Calculated properties

LaI2 in I4/mmm, #139 / r2SCAN + Boltzmann transport with electron-phonon scattering (remark: this method missed its lab check on Hall coefficients for a constant mean free path; without dispersion, so weakly bound layers or chains may lie too far apart; so anisotropic that a polycrystal's value can lie far from the mean; numerically unsure, as it hardly conducts in one direction) / ordinary weak-field Hall coefficient at 295 K (negative if electron-like) (field along a) -13.8 ×10⁻¹⁰ m³/C / ordinary weak-field Hall coefficient at 295 K (negative if electron-like) (field along c) 2.01 ×10⁻¹⁰ m³/C / ordinary weak-field Hall coefficient at 295 K (negative if electron-like) (averaged over directions) -8.51 ×10⁻¹⁰ m³/C
Lu3BC3 in Cmcm, r2SCAN structure, axes a < b < c / r2SCAN + spin-orbit coupling + Boltzmann transport with a constant relaxation time (remark: the same calculation in r2SCAN missed its lab check on Hall coefficients for a constant mean free path) / ordinary weak-field Hall coefficient at 295 K (negative if electron-like) (field along a) -16.7 ×10⁻¹⁰ m³/C / ordinary weak-field Hall coefficient at 295 K (negative if electron-like) (field along b) -13.0 ×10⁻¹⁰ m³/C / ordinary weak-field Hall coefficient at 295 K (negative if electron-like) (field along c) 29.9 ×10⁻¹⁰ m³/C / ordinary weak-field Hall coefficient at 295 K (negative if electron-like) (averaged over directions) 0.069 ×10⁻¹⁰ m³/C
NiH in Fm-3m, #225, DFT-r2SCAN optimised crystal structure / HSE06 + Boltzmann transport with a constant relaxation time (remark: the same calculation in r2SCAN missed its lab check on Hall coefficients for a constant mean free path) / ordinary weak-field Hall coefficient at 295 K (negative if electron-like) -0.603 ×10⁻¹⁰ m³/C
CaAuBi in F-43m, #216, DFT-r2SCAN optimised crystal structure / HSE06 + Boltzmann transport with a constant mean free path (remark: the same calculation in r2SCAN missed its lab check; without dispersion, so weakly bound layers or chains may lie too far apart; its Fermi surface is small, so slight doping could change this greatly) / ordinary weak-field Hall coefficient at 295 K (negative if electron-like) -185 ×10⁻¹⁰ m³/C
YCo2Si2 in I4/mmm, r2SCAN structure / r2SCAN + spin-orbit coupling + Boltzmann transport with a constant mean free path (remark: the same calculation in r2SCAN missed its lab check; a component's sign depends on the scattering that is assumed) / ordinary weak-field Hall coefficient at 295 K (negative if electron-like) (field along a) 3.41 ×10⁻¹⁰ m³/C / ordinary weak-field Hall coefficient at 295 K (negative if electron-like) (field along c) -3.30 ×10⁻¹⁰ m³/C / ordinary weak-field Hall coefficient at 295 K (negative if electron-like) (averaged over directions) 1.17 ×10⁻¹⁰ m³/C
Hg2Cd in I4/mmm, #139, DFT-r2SCAN optimised crystal structure / r2SCAN + spin-orbit coupling + Boltzmann transport with a constant relaxation time (remark: the same calculation in r2SCAN missed its lab check on Hall coefficients for a constant mean free path; the lattice has imaginary phonons at 295 K in one or more functionals; the mean Hall coefficient's sign depends on the scattering that is assumed) / ordinary weak-field Hall coefficient at 295 K (negative if electron-like) (field along a) -0.240 ×10⁻¹⁰ m³/C / ordinary weak-field Hall coefficient at 295 K (negative if electron-like) (field along c) -0.017 ×10⁻¹⁰ m³/C / ordinary weak-field Hall coefficient at 295 K (negative if electron-like) (averaged over directions) -0.165 ×10⁻¹⁰ m³/C
ZrNiAl-type LaPtSn, DFT-r2SCAN optimised crystal structure / HSE06 + Boltzmann transport with a constant relaxation time (remark: the same calculation in r2SCAN missed its lab check on Hall coefficients for a constant mean free path; the mean Hall coefficient's sign depends on the scattering that is assumed; so anisotropic that a polycrystal's value can lie far from the mean) / ordinary weak-field Hall coefficient at 295 K (negative if electron-like) (field along a) -2.65 ×10⁻¹⁰ m³/C / ordinary weak-field Hall coefficient at 295 K (negative if electron-like) (field along c) 9.55 ×10⁻¹⁰ m³/C / ordinary weak-field Hall coefficient at 295 K (negative if electron-like) (averaged over directions) 1.42 ×10⁻¹⁰ m³/C
La2RhSi3 in P6/mmm, #191, DFT-r2SCAN optimised crystal structure / HSE06 + Boltzmann transport with a constant relaxation time (remark: the same calculation in r2SCAN missed its lab check on Hall coefficients for a constant mean free path) / ordinary weak-field Hall coefficient at 295 K (negative if electron-like) (field along a) 0.434 ×10⁻¹⁰ m³/C / ordinary weak-field Hall coefficient at 295 K (negative if electron-like) (field along c) 37.4 ×10⁻¹⁰ m³/C / ordinary weak-field Hall coefficient at 295 K (negative if electron-like) (averaged over directions) 12.8 ×10⁻¹⁰ m³/C